Sc5Sb4Te (I4/m) / r²SCAN+rVV10 / product of resistivity and electron mean free path along the least favourable axis 31.6 ×10⁻¹⁶ Ω m²
tetragonal Pt7ZnSi2 (I4/mmm, #139) / r²SCAN / product of resistivity and electron mean free path along the least favourable axis 17.4 ×10⁻¹⁶ Ω m²